First-principles data

ZrTiPt2Se4Te4, sheet by DFT (LDA) (remark: doubtful: it includes the strain energy of another functional's geometry) → ΔE_mix vs. isostructural 2D TiPtSe2Te2 and 2D ZrPtSe2Te2 3.397 meV per atom
Fe2Ni(110) slab (Cmme), 4.6 Å slab by DFT-PBEsol (remark: doubtful: the cells may differ in a second way, such as a distortion that only some of them made, so their differences needn't come from the stated change) → distance between the top and bottom atomic planes of the slab 3.460 Å
AlAs2In4P3 (R3m) by DFT-PBEsol → V/N 25 Å³/atom
Cu3Au-type Au3Li by DFT-PBEsol (remark: doubtful) → DOS within ~0.2 eV of E_F 0.248 states/eV per atom